DFT results

CdZn2SSe2 (I-4m2)
functional: PBEsol+D3
electron effective mass: 0.11 electron masses

Ga4AlSb5 (I-4)
functional: HISS
volume: 28.5 Å³ per atom

LiVTe2 (P63/mmc, hexagonal), (0001)-plane biaxial strain: +2%, cell clamped out of plane
functional: PBEsol
remark: without LO-TO splitting
highest zone-center phonon: 327 cm⁻¹

BaTeF6 (C2/m, monoclinic)
functional: HSE06
remark: doubtful
computed band gap: 5.65 eV

In2Ga5P3Bi4 (R3m)
functional: PBEsol
volume: 28.0 Å³ per atom

Y3LuO6 (P3m1, trigonal)
functional: r²SCAN
lowest optical phonon at the zone centre (negative if imaginary): 73.68 cm⁻¹
mean lattice thermal conductivity at 300 K: 3.625 W/(m K)
lattice thermal conductivity across the c axis at 300 K: 4.003 W/(m K)
lattice thermal conductivity along the c axis at 300 K: 2.871 W/(m K)
mean lattice thermal conductivity at 300 K with a single isotope of each element: 3.627 W/(m K)

LaHTeSe (Pm)
functional: MS1
computed band gap: 2.22 eV

RbCd5 (P6/mmm), on the lattice of RbAu5
functional: r²SCAN
density of states within about 0.2 eV of the Fermi level: 0.425 states/eV per atom
Drude plasma energy (mean over directions): 5.791 eV
Drude plasma energy (in the basal plane): 4.817 eV
Drude plasma energy (along c): 7.362 eV
resistivity times mean free path, ρλ (mean over directions): 13.36 10⁻¹⁶ Ω m²
resistivity times mean free path, ρλ (in the basal plane): 16.66 10⁻¹⁶ Ω m²

SrCaO2 (R-3m, rhombohedral)
functional: PBEsol
elastic Debye temperature: 520.8 K

CaPtWO6 (P312)
functional: PET-OMat-S (machine-learned potential)
shear modulus (Hill average): 43.07 GPa
Young's modulus (Hill average): 112.6 GPa
elastic constant C11: 193.8 GPa
elastic constant C12: 90.36 GPa
elastic constant C13: 66.17 GPa
elastic constant C33: 102.2 GPa

Cu6AlGa (P-6m2, hexagonal)
functional: PBEsol
volume: 12.0 Å³ per atom

Pt3Cu2 (R-3m, rhombohedral)
functional: PBEsol
remark: without LO-TO splitting
highest zone-center phonon: 246 cm⁻¹

GaAl6P4As3 (R3m, rhombohedral)
functional: PBEsol
elastic constant C13: 41.97 GPa
elastic constant C33: 156.2 GPa
elastic constant C44: 38.22 GPa
Poisson's ratio (Hill average): 0.269
Vickers hardness (empirical estimate): 6.592 GPa
longitudinal speed of sound in a polycrystal: 6.553 km/s

TiWS3Se (P3m1, trigonal)
functional: HSE06+D3(BJ)
elastic constant C33: 79.01 GPa
elastic constant C44: 17.97 GPa
Poisson's ratio (Hill average): 0.240

Mn3Co4Si (I4/mmm)
functional: PBEsol
magnetic moment: 1.62 μB per atom

Ti2TaMo3 (P4mm, tetragonal)
functional: HSE06
density of states within about 0.2 eV of the Fermi level: 0.853 states/eV per atom

Zn4SeTe3 (R3m, rhombohedral)
functional: HSE06
volume: 27.5 Å³ per atom

Ta5Al (Cmmm, orthorhombic)
functional: RPA@r²SCAN
formation energy: -0.07 eV per atom

PdAuCoSn2 (P3m1, trigonal)
functional: PET-OMat-S (machine-learned potential)
elastic constant C44: 22.24 GPa
Poisson's ratio (Hill average): 0.396
longitudinal speed of sound in a polycrystal: 3.644 km/s
transverse speed of sound in a polycrystal: 1.511 km/s
elastic Debye temperature: 191.8 K

FePdNi4 (F-43m, cubic)
functional: vdW-DF-cx
density of states within about 0.2 eV of the Fermi level: 1.171 states/eV per atom
spin polarisation near the Fermi level: -42.15 %
largest spin moment on one atom: 3.017 μB

HfTiAl6 (P-6m2, hexagonal)
functional: r²SCAN
density: 4.955 g/cm³
mean distance to the nearest neighbour: 2.783 Å
lattice constant a: 5.639 Å
lattice constant c: 4.725 Å
mean distance from the Hf site to its 12 nearest neighbours: 2.857 Å

BaGa3Al4 (P4/mmm, tetragonal)
functional: N12
density of states within about 0.2 eV of the Fermi level: 0.214 states/eV per atom

MgSc2Pd3 (P4/mmm, tetragonal)
functional: MACE-MPA-0 (machine-learned potential)
volume: 17.5 Å³ per atom

LiHg2AlSe4 (I-4), +3% biaxial strain in the (110) plane, other dimensions held
functional: r²SCAN
remark: doubtful
mean electronic relative permittivity: 7.028
long-wavelength refractive index (mean over directions): 2.651

Mo2GeSi3 (P4/mmm)
functional: PBEsol
volume: 13.7 Å³ per atom

Mg2YFe2 (I4/mmm, tetragonal)
functional: PBEsol+DMFT
largest lasting moment of a d shell in the paramagnet: 1.772 μB
largest instantaneous moment of a d shell: 2.272 μB
mass enhancement of the quasiparticles: 4.373

Sn2GeSi (Pmm2, orthorhombic)
functional: r²SCAN+D3(BJ)
density of states within about 0.2 eV of the Fermi level: 0.033 states/eV per atom

Zr3Pt6Fe2Co (C2/m)
functional: LDA
computed band gap: 0.00 eV

NiAs-type MgTe (P63/mmc, hexagonal), under +1.5% shear between [1-100] and [11-20]
functional: PBEsol
static dielectric constant: 18.9
measured: unstrained MgTe (β, wurtzite, P63mc): static permittivity = 6.1

Ca2SnO4 (Pbam), at 6 GPa
functional: r²SCAN
lowest optical phonon at the zone centre (negative if imaginary): 111.0 cm⁻¹
mean electronic relative permittivity: 3.659
long-wavelength refractive index (mean over directions): 1.913

Mn2CoAl (F-43m, cubic)
functional: PBEsol+SOC
computed band gap: 0.00 eV

Fe3Ge (Pm-3m), -3% uniaxial strain along [111], other dimensions held
functional: r²SCAN
mean distance to the nearest neighbour: 2.541 Å
shortest distance from Ge to its first shell of neighbours: 2.541 Å
longest distance from Ge to its first shell of neighbours: 2.592 Å